Q: What does BEEF-vdW give for CdGa3 (Cmmm, #65) (ε_[010] = -2%, uniaxial)?
A: The volume is 20.9 Å³/atom.

Measurements on Sn (I4/mmm) find a bulk modulus of 56.65 GPa (body-centered tetragonal, high-pressure phase, extrapolated to zero pressure, diamond anvil XRD).
Q: What does PBEsol give for bct Sn (I4/mmm)?
A: The bulk modulus is 55 GPa.

Q: What does PBEsol give for Co9InSn2 (P-3m1) (on the lattice of Co9AuSn2)?
A: The magnetic moment is 1.01 μB/atom.

Task: estimate the r2SCAN+D3(BJ) result for C6H4Br2O2S (Pc, #7) ((001) plane strained biaxially by +1%).
Answer: volume 13.7 Å³/atom